Calculated properties

Within r2SCAN, Al6FeSi2 in P-62m, no. 189 is found to have a N_3d(E_F) of Fe in states/(eV·Fe atom) of 0.36, a N_3p(E_F) of Al in states/(eV·Al atom) of 0.10 and a N_3p(E_F) of Si in states/(eV·Si atom) of 0.16. Within r2SCAN+rVV10, Ba4PtAu in C2/c is found to have a N_5d(E_F) of Ba in states/(eV·Ba atom) of 0.74, a N_5d(E_F) of Pt in states/(eV·Pt atom) of 0.052 and a N_5d(E_F) of Au in states/(eV·Au atom) of 0.019. Within r2SCAN, Ag2CaPuS4 in I-4m2, no. 119 is found to have a N_4d(E_F) of Ag in states/(eV·Ag atom) of 0.11, a N_3d(E_F) of Ca in states/(eV·Ca atom) of 0.018, a N_6d(E_F) of Pu in states/(eV·Pu atom) of 0.030, a N_5f(E_F) of Pu in states/(eV·Pu atom) of 2.42 and a N_3p(E_F) of S in states/(eV·S atom) of 0.15. Within r2SCAN, Fe4InY4 in C2/m, no. 12 is found to have a N_4d(E_F) of Y in states/(eV·Y atom) of 0.64, a N_3d(E_F) of Fe in states/(eV·Fe atom) of 0.68, a N_5s(E_F) of In in states/(eV·In atom) of 0.023 and a N_5p(E_F) of In in states/(eV·In atom) of 0.42. Ir5VW4 in P4/mmm, no. 123 was studied in r2SCAN, where its N_3d(E_F) of V in states/(eV·V atom) equals 1.07, its N_5d(E_F) of W in states/(eV·W atom) equals 0.48 and its N_5d(E_F) of Ir in states/(eV·Ir atom) equals 0.28. Within r2SCAN, CrRh2Ru in Pmm2, no. 25 is found to have a N_3d(E_F) of Cr in states/(eV·Cr atom) of 0.69, a N_4d(E_F) of Ru in states/(eV·Ru atom) of 1.02 and a N_4d(E_F) of Rh in states/(eV·Rh atom) of 0.65. AlIr2La2Mg in Ibam, no. 72 was studied in r2SCAN, where its N_5d(E_F) of La in states/(eV·La atom) equals 0.78, its N_4f(E_F) of La in states/(eV·La atom) equals 0.089, its N_5d(E_F) of Ir in states/(eV·Ir atom) equals 0.31 and its N_3p(E_F) of Al in states/(eV·Al atom) equals 0.42. Within r2SCAN, Hf3Pd4 in R-3 is found to have a N_5d(E_F) of Hf in states/(eV·Hf atom) of 0.74 and a N_4d(E_F) of Pd in states/(eV·Pd atom) of 0.15. Co4InY in F-43m, no. 216 was studied in r2SCAN, where its N_4d(E_F) of Y in states/(eV·Y atom) equals 0.38, its N_3d(E_F) of Co in states/(eV·Co atom) equals 1.34, its N_5s(E_F) of In in states/(eV·In atom) equals 0.028 and its N_5p(E_F) of In in states/(eV·In atom) equals 0.56. URhSn in P-62m was studied in r2SCAN, where its N_6d(E_F) of U in states/(eV·U atom) equals 0.29, its N_5f(E_F) of U in states/(eV·U atom) equals 1.69, its N_4d(E_F) of Rh in states/(eV·Rh atom) equals 0.22, its N_5s(E_F) of Sn in states/(eV·Sn atom) equals 0.014 and its N_5p(E_F) of Sn in states/(eV·Sn atom) equals 0.20. B2Co3Ta in Imma, no. 74 was studied in r2SCAN, where its N_5d(E_F) of Ta in states/(eV·Ta atom) equals 0.56, its N_3d(E_F) of Co in states/(eV·Co atom) equals 0.62 and its N_2p(E_F) of B in states/(eV·B atom) equals 0.16. Y3Mg3RhIr2 in P-62m was studied in r2SCAN, where its N_4d(E_F) of Y in states/(eV·Y atom) equals 0.62, its N_4d(E_F) of Rh in states/(eV·Rh atom) equals 0.23 and its N_5d(E_F) of Ir in states/(eV·Ir atom) equals 0.32. Au8In3 in C2/m, no. 12 was studied in r2SCAN, where its N_5d(E_F) of Au in states/(eV·Au atom) equals 0.079, its N_5s(E_F) of In in states/(eV·In atom) equals 0.14 and its N_5p(E_F) of In in states/(eV·In atom) equals 0.34. Ni4YZn in Cmmm, no. 65 was studied in r2SCAN, where its N_4d(E_F) of Y in states/(eV·Y atom) equals 0.40, its N_3d(E_F) of Ni in states/(eV·Ni atom) equals 0.73 and its N_3d(E_F) of Zn in states/(eV·Zn atom) equals 0.016. ScFe2Al10 in Cmcm was studied in r2SCAN, where its N_3d(E_F) of Sc in states/(eV·Sc atom) equals 0.52, its N_3d(E_F) of Fe in states/(eV·Fe atom) equals 0.61 and its N_3p(E_F) of Al in states/(eV·Al atom) equals 0.16. Within r2SCAN+rVV10, BaBi3Ca in Pnna, no. 52 is found to have a N_5d(E_F) of Ba in states/(eV·Ba atom) of 0.15, a N_3d(E_F) of Ca in states/(eV·Ca atom) of 0.092, a N_6s(E_F) of Bi in states/(eV·Bi atom) of 0.024 and a N_6p(E_F) of Bi in states/(eV·Bi atom) of 0.28. Within r2SCAN, Pd3ScZr2 in P4/mmm, no. 123 is found to have a N_3d(E_F) of Sc in states/(eV·Sc atom) of 0.66, a N_4d(E_F) of Zr in states/(eV·Zr atom) of 1.25 and a N_4d(E_F) of Pd in states/(eV·Pd atom) of 0.27. In3Pd12Sn in P4/mmm, no. 123 was studied in r2SCAN, where its N_4d(E_F) of Pd in states/(eV·Pd atom) equals 0.69, its N_5s(E_F) of In in states/(eV·In atom) equals 0.19, its N_5p(E_F) of In in states/(eV·In atom) equals 0.16, its N_5s(E_F) of Sn in states/(eV·Sn atom) equals 0.15 and its N_5p(E_F) of Sn in states/(eV·Sn atom) equals 0.21. Within r2SCAN, AsCaPRu2 in I4mm, no. 107 is found to have a N_3d(E_F) of Ca in states/(eV·Ca atom) of 0.14, a N_4d(E_F) of Ru in states/(eV·Ru atom) of 0.33, a N_4s(E_F) of As in states/(eV·As atom) of 0.027, a N_4p(E_F) of As in states/(eV·As atom) of 0.15 and a N_3p(E_F) of P in states/(eV·P atom) of 0.12. Within r2SCAN, CoGe2La3 in Pnma, no. 62 is found to have a N_5d(E_F) of La in states/(eV·La atom) of 0.43, a N_4f(E_F) of La in states/(eV·La atom) of 0.052, a N_3d(E_F) of Co in states/(eV·Co atom) of 0.51, a N_4s(E_F) of Ge in states/(eV·Ge atom) of 0.007 and a N_4p(E_F) of Ge in states/(eV·Ge atom) of 0.18. Mn2WSi in Fm-3m was studied in r2SCAN, where its N_3d(E_F) of Mn in states/(eV·Mn atom) equals 0.43, its N_5d(E_F) of W in states/(eV·W atom) equals 0.11 and its N_3p(E_F) of Si in states/(eV·Si atom) equals 0.009. Within r2SCAN, Ca2Ge4MnPt3 in P-4m2, no. 115 is found to have a N_3d(E_F) of Ca in states/(eV·Ca atom) of 0.28, a N_3d(E_F) of Mn in states/(eV·Mn atom) of 0.50, a N_5d(E_F) of Pt in states/(eV·Pt atom) of 0.31, a N_4s(E_F) of Ge in states/(eV·Ge atom) of 0.058 and a N_4p(E_F) of Ge in states/(eV·Ge atom) of 0.40. Within r2SCAN, Al2Ga9Sr3 in Immm, no. 71 is found to have a N_4d(E_F) of Sr in states/(eV·Sr atom) of 0.35, a N_4s(E_F) of Ga in states/(eV·Ga atom) of 0.068, a N_4p(E_F) of Ga in states/(eV·Ga atom) of 0.26 and a N_3p(E_F) of Al in states/(eV·Al atom) of 0.28. Ba3PPd in P2_1/c, no. 14 was studied in r2SCAN+rVV10, where its N_5d(E_F) of Ba in states/(eV·Ba atom) equals 0.41, its N_4d(E_F) of Pd in states/(eV·Pd atom) equals 0.049 and its N_3p(E_F) of P in states/(eV·P atom) equals 0.18.